{"formula": "tetragonal RhPtAl2(110) surface", "sg": "P4/mmm", "case": "8.8 Å thin film", "xc": "PBEsol", "remark": "doubtful: it includes the strain energy of another functional's geometry", "surface energy per unit area [J/m^2]": 1.4}
{"formula": "wurtzite CdTe(10-10) surface", "case": "11.9 Å thin film", "xc": "r2SCAN+D4", "remark": "doubtful: it includes the strain energy of another functional's geometry", "surface energy per unit area [J/m^2]": 0.3}
{"formula": "orthorhombic ZnBi(001) surface", "sg": "Pbca", "case": "8.3 Å thin film", "xc": "PET-OMAD-S (machine-learned potential)", "surface energy per unit area [J/m^2]": 0.2}
{"formula": "orthorhombic FePCl(100) surface", "sg": "Pmn21", "case": "8.3 Å thin film", "xc": "PBE", "remark": "doubtful", "surface energy per unit area [J/m^2]": 1.0}
{"formula": "CaMg2Sb2", "sg": "P-3m1", "case": "(10-11) surface, 17.7 Å film", "xc": "PBE", "remark": "doubtful: it includes the strain energy of another functional's geometry", "surface energy per unit area [J/m^2]": 0.7}
{"formula": "orthorhombic tridymite (SiO2)", "sg": "C2221", "case": "(110) surface, 4.4 Å film", "xc": "PBE+D3", "remark": "doubtful: it includes the strain energy of another functional's geometry", "surface energy per unit area [J/m^2]": 0.7, "experiment": "SiO2 (phase not stated): mean surface energy = 0.287 J/m² (surface free energy in vacuo)"}
{"formula": "ferroelectric LiTaO3", "sg": "R3c", "case": "(11-20) surface, 10.4 Å film", "xc": "PBE", "surface energy per unit area [J/m^2]": 1.1}
{"formula": "tetragonal RuIrSi2(110) surface", "sg": "P4/mmm", "case": "10.5 Å thin film", "xc": "r2SCAN", "surface energy per unit area [J/m^2]": 0.5}
{"formula": "epsilon-FeSi(001) surface", "sg": "P213", "case": "11.1 Å thin film", "xc": "PET-OMat-S (machine-learned potential)", "surface energy per unit area [J/m^2]": 2.2}
{"formula": "tetragonal RhNiAl2(110) surface", "sg": "P4/mmm", "case": "10.4 Å thin film", "xc": "MACE-MPA-0 (machine-learned potential)", "surface energy per unit area [J/m^2]": 1.6}
{"formula": "tetragonal ordered Zr0.5Ti0.5S(110) surface", "sg": "P4mm", "case": "9.8 Å thin film", "xc": "PET-OMat-S (machine-learned potential)", "surface energy per unit area [J/m^2]": 0.5}
{"formula": "GaBNSb", "sg": "P3m1", "case": "(11-20) surface, 3.4 Å film", "xc": "PET-MAD-S 1.6 (machine-learned potential)", "surface energy per unit area [J/m^2]": 0.1}
{"formula": "hexagonal Laves phase YOs2(10-10) surface", "case": "4.5 Å thin film", "xc": "vdW-DF", "remark": "doubtful: it includes the strain energy of another functional's geometry", "surface energy per unit area [J/m^2]": 2.2}
{"formula": "beta-LiAg(110) surface", "sg": "Pm-3m", "case": "11.2 Å thin film", "xc": "revPBE", "surface energy per unit area [J/m^2]": 0.6}
{"formula": "trigonal TiMoAlC(11-20) surface", "sg": "P-3m1", "case": "6.0 Å thin film", "xc": "PBEsol", "surface energy per unit area [J/m^2]": 2.8}
{"formula": "ZB GaAs(110) surface", "case": "16.3 Å thin film", "xc": "bond-order (force field)", "surface energy per unit area [J/m^2]": 1.1, "experiment": "surface energy = 0.76 J/m² ((110) face, fracture surface energy)"}